Calculations on alpha-magnesium sesquicarbide(001) (d_slab = 9.3 Å) with DFT-r2SCAN yield an IP of 3.70 eV.
With DFT (LDA), we obtain for Ga6PAs5(100) (C2) (d_slab = 11.9 Å) an IP of 5.00 eV.
With r2SCAN+D3(BJ)-ATM, we obtain for BaAgBiS3(001) (P21/m) (d_slab = 8.8 Å) an IP of 5.55 eV.
Calculations on BaScCuSe3(010) (P21/m) (d_slab = 8.0 Å) with TM yield an IP of 4.71 eV.
With DFT-r2SCAN, we obtain for the (010) surface of Hg2Zn3Se3Te2 (Cm) (8.5 Å film) an IP of 5.57 eV.
With DFT (LDA), we obtain for Tl2PdHgCl6(100) (C2/m) (d_slab = 10.3 Å) an IP of 6.14 eV.
With DFT-HSE06, we obtain for the (010) surface of Cs2WO2F4 (C2/m) (12.3 Å film) an IP of 6.79 eV.
Calculations on a nanosheet of Sn3S4Se2 (C2/m) (number of layers: 2) with rev-vdW-DF2 yield an IP of 6.31 eV.
With HSE12s+SOC, we obtain for Ba2AuN(11-20) (R-3m) (d_slab = 10.0 Å) an IP of 3.01 eV.
Calculations on Ba2TbSbO6(110) (Fm-3m) (d_slab = 8.9 Å) with DFT-PBEsol (remark: doubtful: the run may have ended in a false, metastable or unconverged electronic or spin state) yield an IP of 3.75 eV.
Calculations on Pb4SnSe2Te3(010) (Imm2) (d_slab = 6.3 Å) with DFT-r2SCAN yield an IP of 4.41 eV.
Calculations on the (010) surface of In2GaP2As (Cm) (6.1 Å film) with DFT (LDA) yield an IP of 5.22 eV.
With r2SCAN+D3(BJ)-ATM, we obtain for the (11-20) surface of ScInN2 (P3m1) (3.6 Å film) an IP of 4.65 eV.
With rev-vdW-DF2, we obtain for a nanosheet of ordered In0.5Ga0.5Se (P3m1) (1L) (remark: doubtful) an IP of 6.03 eV.
Calculations on a (100)-oriented surface of Rb2CrCl4 (rubidium tetrachlorochromate(II)) (I4/mmm) (d_slab = 5.0 Å) with DFT-PBEsol yield an IP of 3.80 eV.
Calculations on the (11-20) surface of Al5P2As2Sb (R3m) (8.0 Å film) with DFT (LDA) yield an IP of 5.30 eV.